Calculated properties

1. Y3Al5O12 (space group Ia-3d), Ti migration by the interstitial mechanism, garnet, charge +2, unpaired electrons: 2: r2SCAN ΔEm for 3D migration 0.90 eV
2. Wadsley–Roth Nb9VO25, (120) surface, O-terminated, with O, O and O beneath: r2SCAN outward shift δz of outer O atoms with respect to mid-slab 0.19 Å
3. La5CuTi2O7S5 (space group Pnma), (001) surface, S-terminated, with a half layer of La, LaS and O beneath: r2SCAN outward shift δz of outer S atoms with respect to mid-slab -0.20 Å
4. SrAs2O6 (space group P-31m), As-site Mo: r2SCAN with HSE06 band edges PL band width W(300 K) for hole capture by the 0 state 0.67 eV